Computed values

1. Mn8CN (No. 225): GGA-PBE (remark: doubtful) density of states within about 0.2 eV of the Fermi level 0.941 states/eV per atom, spin polarisation near the Fermi level 52.17 %, largest spin moment on one atom 3.305 μB
2. Ga3AlN4 (Pm), at 16 GPa: GFN1-xTB (tight binding) volume 11 Å³/atom